First-principles data

Task: estimate the vdW-DF2 result for 4H-ZnS (+3.6% [0001]/[1-100] shear strain).
Answer: hole conductivity effective mass (directional harmonic mean) 0.392 mₑ, strain energy 2.257 meV per atom and stress in shear 0.922 GPa
When unstrained ZnS (wurtzite, P63mc) is measured, the hole mass is 0.6 m_e.

Q: What does DFT (LDA) give for orthorhombic Cu1 O4 Sn3 (Amm2)?
A: The electronic density of states near the Fermi level (within about 0.2 eV) is 0.231 states/eV per atom.

Task: estimate the MACE-MPA-0 (machine-learned potential) result for MoNi3Co2 (P-6m2).
Answer: elastic tensor component C44 68.17 GPa, polycrystalline Poisson's ratio ν (Hill average) 0.343, polycrystalline longitudinal sound velocity 5.913 km s⁻¹, aggregate shear-wave velocity V_S 2.888 km s⁻¹ and θ_D from elastic constants 423.8 K

Task: estimate the DFT-HSE06 result for orthorhombic Lu2 O7 Sc1 Ta1 (Cmcm).
Answer: calculated energy gap 4.55 eV